Computed values

rev-vdW-DF2 gives the decomposition of adsorbed SiI2 to adsorbed SiI and adsorbed I on silicon-terminated TaSi2(10-12) with 15.7 preadsorbed silicon atoms per square nanometer (in-plane cell area 1.53 nm²) (remark: this method missed its lab check on clean surfaces' barriers; the barrier may be too high, as the path starts above the reactants' lowest state; counts from the reactant's rearranged layer; the top may be too high, as its layer is in a higher form than the reactant's; the layer is metastable) an energy of the transition state relative to the gas-phase reactant of -2.07 eV.

optB88-vdW//rev-vdW-DF2 gives the reaction Ru(tmm)(CO)3* → Ru(CH2C(CH)CH2)(CO)3* + H* on Ru(10-15) precovered with 8.9 O per nm² (1.69 nm² cell, tmm: trimethylenemethane) (remark: the same calculation in rev-vdW-DF2 missed its lab check on clean surfaces' barriers; the layer has a lower arrangement that the search missed; the layer rearranges into a higher form than its reference, and a lower one may exist; the search may have missed a lower arrangement of the layer; the barrier may be too low, as DFT didn't follow the whole path) an energy of the transition state relative to the gas-phase reactant of -1.33 eV and an energy of the transition state less that on the clean surface, both relative to the gas of 2.43 eV.

r2SCAN+rVV10//rev-vdW-DF2 gives the reaction Ir(hfac)(CO)2* → Ir(CO)2* + hfac* on Ir(211) precovered with 7.7 NH per nm² (1.82 nm² cell, hfac: hexafluoroacetylacetonate) (remark: the same calculation in rev-vdW-DF2 missed its lab check on clean surfaces' barriers; the barrier may be far too high, as the path may not begin at the reactant's lowest pose; DFT didn't follow the whole path) an energy of the transition state relative to the gas-phase reactant of -1.27 eV.

rev-vdW-DF2 gives the reaction Rh(CH2CHCHCH2)(Cp)* → Rh(cyclo[CCHCHCHCH])(CH2CHCHCH2)* + H* on Rh(111) precovered with 5.7 NH per nm² (in-plane cell area 1.57 nm²) (remark: this method missed its lab check on clean surfaces' barriers) an energy of the transition state relative to the gas-phase reactant of -0.59 eV and an energy of the transition state less that on the clean surface, both relative to the gas of 1.70 eV.

r2SCAN+rVV10//rev-vdW-DF2 gives the reaction Cu(dmap)2* → Cu(dmap)* + dmap* on Al-terminated θ-CuAl2(001) precovered with 16.4 H per nm² (1.83 nm² cell, dmap: 1-dimethylamino-2-propoxide) (remark: the same calculation in rev-vdW-DF2 missed its lab check on clean surfaces' barriers; the surface itself rearranges; the layer rearranges into a higher form than its reference, and a lower one may exist; may include a further rebuilding of the surface) an energy of the transition state relative to the gas-phase reactant of -3.81 eV.

RPBE//rev-vdW-DF2 gives the reaction Al(CH3CH(CH2)CH3)3* → Al(CH3CH(CH2)CH3)2* + CH3CH(CH2)CH3* on Al/Ni-terminated NiAl(110) precovered with 3.0 (EtCp) per nm² (in-plane cell area 1.64 nm²) (remark: only an estimate, as no saddle converged) an energy of the transition state relative to the gas-phase reactant of 4.29 eV.

optB88-vdW//rev-vdW-DF2 gives the reaction Si3H8* → SiH3SiHSiH3* + H* on Si-terminated NbSi2(10-12) precovered with 7.8 CH3 per nm² (1.53 nm² cell) (remark: the same calculation in rev-vdW-DF2 missed its lab check on clean surfaces' barriers; the barrier may be too high, as the path starts above the reactants' lowest state; the surface itself rearranges; the layer rearranges into a higher form than its reference, and a lower one may exist; may include a further rebuilding of the surface) an energy of the transition state relative to the gas-phase reactant of 0.95 eV.

optB88-vdW//rev-vdW-DF2 gives Si3H8_ad → SiH3SiH2_ad + SiH3_ad on F-precovered Mo3Si(110) (Si-term., 14.8 F_ad/nm²) (in-plane cell area 1.35 nm²) (remark: the same calculation in rev-vdW-DF2 missed its lab check on clean surfaces' barriers; the layer has a lower arrangement that the search missed; the surface itself rearranges; counts from the reactant's rearranged layer; the top may be too high, as its layer is in a higher form than the reactant's; may include a further rebuilding of the surface; the barrier may be too low, as DFT didn't follow the whole path; an earlier saddle may be higher) an energy of the transition state relative to the gas-phase reactant of 2.64 eV.

RPBE//rev-vdW-DF2 gives the reaction NiCp(NO)* → Ni(cyclo[CCHCHCHCH])(NO)* + H* on Ni-terminated δ-Ni2Si(100) (axes b < a < c) precovered with 7.6 H per nm² (in-plane cell area 1.05 nm²) (remark: the barrier may be too high, as the path starts above the reactants' lowest state; the layer rearranges into a higher form than its reference, and a lower one may exist) an energy of the transition state relative to the gas-phase reactant of 0.73 eV and an energy of the transition state less that on the clean surface, both relative to the gas of 0.85 eV.

rev-vdW-DF2 gives the reaction MoCp(CO)2(NO)* → MoCp(CO)2* + NO* on Mo(110) precovered with 6.8 O per nm² (in-plane cell area 1.75 nm²) (remark: this method missed its lab check on clean surfaces' barriers; only an estimate, as no saddle converged) an energy of the transition state relative to the gas-phase reactant of -4.40 eV and an energy of the transition state less that on the clean surface, both relative to the gas of 1.23 eV.

rev-vdW-DF2 gives dissociation of adsorbed SiH2I2 into SiHI2* and H* on Si-terminated NiSi2(111) bearing 1.7 PF3 per nm² (in-plane cell area 1.15 nm²) (remark: this method missed its lab check on clean surfaces' barriers; any barrier to entering the layer is left out) an energy of the transition state relative to the gas-phase reactant of 0.00 eV.

RPBE//rev-vdW-DF2 predicts that SiF4* dissociation to SiF3* + F* over Si-precovered, Si-terminated tetragonal WSi2(112) (14.5 adatoms/nm²) (in-plane cell area 1.24 nm²) (remark: the barrier may be far too high, as the path may not begin at the reactant's lowest pose; the search may have missed a lower arrangement of the layer; DFT didn't follow the whole path) has an energy of the transition state relative to the gas-phase reactant of 1.12 eV and an energy of the transition state less that on the clean surface, both relative to the gas of -0.27 eV.

optB88-vdW//rev-vdW-DF2 predicts that the reaction AlH(CH3)2* → Al(CH3)2* + H* on Al-terminated γ-TiAl(110) precovered with 8.8 Cl per nm² (in-plane cell area 1.37 nm²) (remark: the same calculation in rev-vdW-DF2 missed its lab check on clean surfaces' barriers; the layer has a lower arrangement that the search missed; the surface itself rearranges; counts from the reactant's rearranged layer; the top may be too high, as its layer is in a higher form than the reactant's; the search may have missed a lower arrangement of the layer; may include a further rebuilding of the surface; the layer is metastable; any barrier to entering the layer is left out) has an energy of the transition state relative to the gas-phase reactant of -0.96 eV.

rev-vdW-DF2 predicts that the reaction Ti(C6H6)2* → Ti(cyclo[CCHCHCHCHCH])(C6H6)* + H* on Si-terminated C54-TiSi2(111) precovered with 1.7 C6H6 per nm² (in-plane cell area 1.82 nm²) (remark: this method missed its lab check on clean surfaces' barriers; the barrier may be too low, as DFT didn't follow the whole path; any barrier to entering the layer is left out) has an energy of the transition state relative to the gas-phase reactant of -0.64 eV.

r2SCAN+rVV10//rev-vdW-DF2 gives SiH3CH3* → CH3* + SiH3* on the Co/Si-terminated CoSi(100) surface with 20.5 preadsorbed Co atoms/nm² (in-plane cell area 1.17 nm²) (remark: the same calculation in rev-vdW-DF2 missed its lab check on clean surfaces' barriers; the energy of spin polarization is rev-vdW-DF2's; the path may rise further; only an estimate, as no saddle converged; the slab's lower magnetic state isn't used; further bonds break past the saddle) an energy of the transition state relative to the gas-phase reactant of -2.08 eV.

RPBE//rev-vdW-DF2 gives the reaction SiH2I2* → SiH2I* + I* on Si-terminated IrSi(011) (axes b < a < c) precovered with 5.1 F per nm² (1.57 nm² cell) (remark: any barrier to entering the layer is left out) an energy of the transition state relative to the gas-phase reactant of 1.37 eV.